DFT results

| Crystal | Space group | Case | Method | Density of states within about 0.4 eV of the Fermi level [states/eV per atom] |
|---|---|---|---|---|
| Pd3S | Cmcm | - | LDA | 0.568 |
| hexagonal Ti4GeBCP | P-6m2 | 2:2 superlattice | GGA-PBEsol | 0.448 |
| orthorhombic LaNiSnGe (lanthanum nickel tin germanide) | Cmcm | - | revTPSS | 0.435 |